Si-terminated hexagonal MoSi2(10-11) with adsorbed HCHO
functional: r2SCAN+rVV10//rev-vdW-DF2
remark: the same calculation in rev-vdW-DF2 missed its lab check
adsorption energy (negative values indicate binding): -2.20 eV
formation energy referenced to gas-phase CH4, H2O and H2: 0.41 eV

AlMe3 adsorbed on amorphous Si3N4 with 4.3 NH2 and 4.3 NH per nm², molecularly adsorbed at 0.86 per nm²
functional: ωB97M-V//r2SCAN+rVV10
remark: not checked against measurements; one small patch, and a learned potential made the glass; counts from the monomer, though the vapour can be largely dimers; the surface is metastable, as it has a lower form
E_ads (negative for stable adsorption): -1.66 eV

NH2 adsorbed on α-quartz SiO2(0001) with 9.7 × 10¹⁴ geminal silanols per cm², molecularly adsorbed at 0.70 per nm²
functional: r2SCAN+rVV10
remark: this method missed its lab check
E_ads (negative for stable adsorption): -0.44 eV

Al(C2H5)3 adsorbed on the mixed aluminum/nickel-terminated (110) face of NiAl already covered with 2.1 CH2CHCH2 species per square nanometer, 0.94 nm² surface supercell
functional: optB88-vdW//rev-vdW-DF2
remark: the same calculation in rev-vdW-DF2 missed its lab check on clean surfaces
adsorption energy (negative values indicate binding): -1.25 eV
ΔE_ads relative to the clean surface (positive = weaker adsorption): 0.00 eV

SiMe3(NMe2) adsorbed on Ge(100)-(2×1), with one H on each dimer atom, molecularly adsorbed at 0.78 per nm²
functional: ωB97M-V//r2SCAN+rVV10
remark: not checked against measurements
E_ads (negative for stable adsorption): -0.53 eV

hexafluorobutadiene adsorbed on fluorinated monoclinic ZrO2(-111), with 18.0 F per nm², molecularly adsorbed at 0.75 per nm²
functional: ωB97M-V//r2SCAN+rVV10
remark: not checked against measurements; the surface is metastable, as it has a lower form
E_ads (negative for stable adsorption): -0.65 eV

EtSH adsorbed on bare GaN(10-10), coverage 1.01 per nm², intact
functional: rev-vdW-DF2//r2SCAN+rVV10
remark: not checked against measurements; at best metastable, as a reacted form is lower in r2SCAN+rVV10
E_ads (negative for stable adsorption): -1.17 eV

H2O adsorbed on hydroxylated monoclinic HfO2(-111), with 2.3 terminal OH, 2.3 bridging OH and 2.3 H2O per nm², molecularly adsorbed at 0.76 per nm²
functional: RPA+rSE@PBEsol//r2SCAN+rVV10
remark: not checked against measurements
E_ads (negative for stable adsorption): -1.01 eV

AlMe2Cl adsorbed on a free monolayer of MoS2, with one top S in 16 missing, molecularly adsorbed at 0.72 per nm²
functional: ωB97M-V//r2SCAN+rVV10
remark: not checked against measurements; counts from the monomer, though the vapour can be largely dimers
E_ads (negative for stable adsorption): -0.77 eV

adsorbed CF3 on bare Ru(0001), molecularly adsorbed at 0.99 per nm²
functional: rev-vdW-DF2
remark: the same calculation in r2SCAN+rVV10 missed its lab check
E_ads (negative for stable adsorption): -2.27 eV

SiH2(NHtBu)2 adsorbed on hydroxylated bixbyite Y2O3(111), with 3.1 bridging OH per nm², molecularly adsorbed at 0.52 per nm²
functional: HSE06-D3//r2SCAN+rVV10
remark: not checked against measurements
E_ads (negative for stable adsorption): -2.50 eV

Zn(N(CH3)2)(C2H5) adsorbed on W(110)
functional: rev-vdW-DF2
remark: this method missed its lab check; some starts fell apart, so it may be short-lived
adsorption energy (negative values indicate binding): -2.78 eV
E_f (vs. Zn(s), CH4(g), NH3(g), H2(g)): 1.70 eV